First-principles data

With r2SCAN meta-GGA, we obtain for Sc₃Rh₇As₄ in C2/m a volume-normalized absorption cross section of a small nanosphere in water (400–700 nm) of 13 μm²/μm³ and a volume-normalized absorption cross section of a small nanosphere in water (700–1350 nm) of 4.6 μm²/μm³.

With r2SCAN meta-GGA, we obtain for LaHfTaN₃ in P2₁/m a volume-normalized absorption cross section of a small nanosphere in water (400–700 nm) of 14 μm²/μm³ and a volume-normalized absorption cross section of a small nanosphere in water (700–1350 nm) of 8.0 μm²/μm³.

Calculations on LaIrAl₄Si₂ in P4/mmm with r2SCAN meta-GGA yield a volume-normalized absorption cross section of a small nanosphere in water (400–700 nm) of 13 μm²/μm³ and a volume-normalized absorption cross section of a small nanosphere in water (700–1350 nm) of 4.9 μm²/μm³.

With r2SCAN meta-GGA, we obtain for Ta₄Nb₅In in P4/mmm a volume-normalized absorption cross section of a small nanosphere in water (400–700 nm) of 15 μm²/μm³ and a volume-normalized absorption cross section of a small nanosphere in water (700–1350 nm) of 4.2 μm²/μm³.

With r2SCAN meta-GGA, we obtain for Rb₄LiCd₃F₁₂ in Im3̄m a volume-normalized absorption cross section of a small nanosphere in water (400–700 nm) of 2.4 μm²/μm³ and a volume-normalized absorption cross section of a small nanosphere in water (700–1350 nm) of 6.8 μm²/μm³.

Calculations on ScPt₃ in P6₃/mmc with r2SCAN meta-GGA yield a volume-normalized absorption cross section of a small nanosphere in water (400–700 nm) of 8.5 μm²/μm³ and a volume-normalized absorption cross section of a small nanosphere in water (700–1350 nm) of 5.7 μm²/μm³.

With r2SCAN meta-GGA, we obtain for La₂AgZn₄Al₃ in P4̄m2 a volume-normalized absorption cross section of a small nanosphere in water (400–700 nm) of 17 μm²/μm³ and a volume-normalized absorption cross section of a small nanosphere in water (700–1350 nm) of 5.9 μm²/μm³.

Calculations on ZrMoN in P4/nmm with r2SCAN meta-GGA yield a volume-normalized absorption cross section of a small nanosphere in water (400–700 nm) of 11 μm²/μm³ and a volume-normalized absorption cross section of a small nanosphere in water (700–1350 nm) of 6.8 μm²/μm³.

Calculations on Sr₅Sn₃ in I4/mcm with r2SCAN meta-GGA yield a volume-normalized absorption cross section of a small nanosphere in water (400–700 nm) of 17 μm²/μm³ and a volume-normalized absorption cross section of a small nanosphere in water (700–1350 nm) of 3.2 μm²/μm³.

With r2SCAN meta-GGA, we obtain for Pt₅Cu₂ in C2/c a volume-normalized absorption cross section of a small nanosphere in water (400–700 nm) of 13 μm²/μm³ and a volume-normalized absorption cross section of a small nanosphere in water (700–1350 nm) of 2.7 μm²/μm³.

Calculations on V₆C₂N in P3̄m1 with r2SCAN meta-GGA yield a volume-normalized absorption cross section of a small nanosphere in water (400–700 nm) of 11 μm²/μm³ and a volume-normalized absorption cross section of a small nanosphere in water (700–1350 nm) of 4.0 μm²/μm³.

With r2SCAN meta-GGA, we obtain for Pd₂Ag₃Au in P3̄m1 a volume-normalized absorption cross section of a small nanosphere in water (400–700 nm) of 24 μm²/μm³ and a volume-normalized absorption cross section of a small nanosphere in water (700–1350 nm) of 4.8 μm²/μm³.